Task: estimate the r²SCAN+rVV10 result for C22H28K2O14 (P-1).
Answer: C24 -2.7 GPa, C25 2.0 GPa, C26 -9.1 GPa, C34 2.8 GPa, C35 -0.9 GPa and C36 -3.8 GPa

Q: What does DFT (r2SCAN) give for Ti4Ta2Nb2Mo (P-1)?
A: The C44 is 56.6 GPa, the C55 is 48.1 GPa, the C66 is 45.5 GPa, the C14 is 3.3 GPa, the C15 is -1.3 GPa and the C16 is -3.3 GPa.

Q: What does r²SCAN+U give for SrVMoO6 (P1)?
A: The C44 is 38.6 GPa, the C55 is 39.0 GPa, the C66 is 60.5 GPa, the C14 is -2.3 GPa, the C15 is -20.9 GPa and the C16 is 0.7 GPa.

Q: What does DFT (r2SCAN) give for VPd9In2 (P4/mmm)?
A: The C11 is 212 GPa, the C12 is 152 GPa, the C13 is 140 GPa, the C33 is 200 GPa, the C44 is 81.0 GPa and the C66 is 89.5 GPa.

Task: estimate the DFT (r2SCAN) result for V5Mn4Pd (P4/mmm).
Answer: C11 170 GPa, C12 38.7 GPa, C13 80.4 GPa, C33 171 GPa, C44 82.9 GPa and C66 76.0 GPa

Task: estimate the r²SCAN+U result for Ca2MgFe(CO3)4 (P-1).
Answer: C44 52.4 GPa, C55 57.3 GPa, C66 27.6 GPa, C14 -1.7 GPa, C15 -18.5 GPa and C16 13.7 GPa

Task: estimate the DFT (r2SCAN) result for La2Pt6ZnB (R-3m).
Answer: C11 244 GPa, C12 110 GPa, C13 115 GPa, C33 198 GPa, C44 50.7 GPa and C14 -18.0 GPa

Task: estimate the DFT (r2SCAN) result for ScPtAg (Cmcm).
Answer: C11 165 GPa, C12 113 GPa, C13 132 GPa, C22 168 GPa, C23 61.8 GPa and C33 188 GPa

Task: estimate the r²SCAN+rVV10 result for C9H10N4O3 (P-1).
Answer: C24 -2.0 GPa, C25 -2.9 GPa, C26 -0.5 GPa, C34 0.3 GPa, C35 -4.0 GPa and C36 -0.3 GPa

Task: estimate the DFT (r2SCAN) result for Zr3Ta (Pmmn).
Answer: C11 178 GPa, C12 109 GPa, C13 70.5 GPa, C22 133 GPa, C23 84.7 GPa and C33 153 GPa

Task: estimate the DFT (r2SCAN) result for AgAu8Zn2 (C2/m).
Answer: C11 161 GPa, C12 135 GPa, C13 111 GPa, C22 168 GPa, C23 130 GPa and C33 170 GPa

Q: What does r²SCAN+U give for CoGaAlO4 (P41)?
A: The C16 is -0.4 GPa.

Q: What does DFT (r2SCAN) give for Sc2Ru3Al (Cmmm)?
A: The C44 is 67.2 GPa, the C55 is 66.6 GPa and the C66 is 82.6 GPa.

Q: What does DFT (r2SCAN) give for Ag5ZnAl6 (C2/m)?
A: The C11 is 134 GPa, the C12 is 92.5 GPa, the C13 is 64.9 GPa, the C22 is 124 GPa, the C23 is 62.9 GPa and the C33 is 200 GPa.

Task: estimate the DFT (r2SCAN) result for Ca2Ir2Sn (C2/c).
Answer: C44 33.4 GPa, C55 42.7 GPa, C66 47.5 GPa, C15 -28.4 GPa, C25 -3.3 GPa and C35 -10.6 GPa

Q: What does r²SCAN+rVV10 give for C7H7N2O8Pr (P-1)?
A: The C11 is 37.4 GPa, the C12 is 25.8 GPa, the C13 is 23.4 GPa, the C22 is 55.9 GPa, the C23 is 24.0 GPa and the C33 is 70.3 GPa.

Q: What does r²SCAN+rVV10 give for Cs4Au6S5 (P31m)?
A: The C11 is 29.0 GPa, the C12 is 14.0 GPa, the C13 is 14.1 GPa, the C33 is 18.6 GPa, the C44 is 10.9 GPa and the C15 is 4.0 GPa.

Task: estimate the DFT (r2SCAN) result for Ca3Ag4Ga2 (C2/m).
Answer: C46 -2.3 GPa

Q: What does DFT (r2SCAN) give for FeSn2 (C2/m)?
A: The C46 is -7.7 GPa.

Q: What does DFT (r2SCAN) give for ZnBeSi2N4 (I-4)?
A: The C11 is 350 GPa, the C12 is 145 GPa, the C13 is 167 GPa, the C33 is 364 GPa, the C44 is 209 GPa and the C66 is 190 GPa.

Task: estimate the r²SCAN+rVV10 result for RbMgCl3 (P63/mmc).
Answer: C11 52.0 GPa, C12 16.5 GPa, C13 15.3 GPa, C33 64.1 GPa and C44 13.9 GPa

Q: What does DFT (r2SCAN) give for ZnTaO3F (P-1)?
A: The C11 is 191 GPa, the C12 is 18.8 GPa, the C13 is 87.4 GPa, the C22 is 103 GPa, the C23 is 89.6 GPa and the C33 is 262 GPa.

Q: What does r²SCAN+U give for Co2ZrGe4O12 (P4/nbm)?
A: The C11 is 230 GPa, the C12 is 119 GPa, the C13 is 101 GPa, the C33 is 240 GPa, the C44 is 63.4 GPa and the C66 is 63.6 GPa.

Q: What does DFT (r2SCAN) give for Eu2Pt2In (C2/c)?
A: The C46 is 1.6 GPa.